Computed values

TiN(111)/monoclinic HfO2(001)/TiN(111) capacitor, model's 4 Hf atoms bonded to five O in the monoclinic HfO2(001) in a stack / PBEsol on r²SCAN geometries (remark: atoms' shifts narrowly missed their lab check; one small model of the interface; the shift's zero is unsure by a few tenths of an eV; the frozen core made Hf's shifts 21% too large in test molecules) / site-averaged Hf 4f core-level binding-energy shift (initial-state approximation, referenced to the mean for monoclinic HfO2(001) sites 3 to 5.5 Å from the metal): -0.70 eV / lowest Hf 4f binding-energy shift in the initial-state approximation, with respect to the average for atoms 3–5.5 Å from the metal in monoclinic HfO2(001): -0.77 eV / highest Hf 4f binding energy shift excluding final-state effects, measured from the average line 3 to 5.5 Å away from the metal in monoclinic HfO2(001): -0.66 eV
amorphous HfO2 sandwiched between TaN(001) electrodes, model's 26 Hf atoms bonded to seven O in the amorphous HfO2 in a stack / PBEsol on r²SCAN geometries (remark: atoms' shifts narrowly missed their lab check; one small model of the interface; the shift's zero is unsure by a few tenths of an eV; the frozen core made Hf's shifts 21% too large in test molecules) / mean Hf 4f initial-state CLS with respect to the average line position 3–5.5 Å from the metal in a-HfO2: 0.00 eV / minimum initial-state contribution to the Hf 4f binding-energy shift, measured from the mean line 3 to 5.5 Å into the amorphous HfO2 from the metal: -0.53 eV / maximum initial-state Hf 4f core-level shift relative to the mean line in amorphous HfO2 3 to 5.5 Å from the metal: 0.61 eV
Al-doped HfO2/SiO2 gate stack on Si(001), model's 10 Hf atoms bonded to seven O in the amorphous HfO2 in a stack / PBEsol on HSE06 geometries (remark: atoms' shifts narrowly missed their lab check; one small model of the interface; the frozen core made Hf's shifts 21% too large in test molecules) / site-averaged Hf 4f XPS binding energy shift from the mean peak position inside the amorphous HfO2 (initial-state approximation): 0.10 eV / lowest initial-state Hf 4f BE shift with respect to the average line position inside the a-HfO2: -0.33 eV / maximum Hf 4f binding-energy shift in the initial-state approximation, referenced to the mean in the amorphous HfO2 interior: 0.32 eV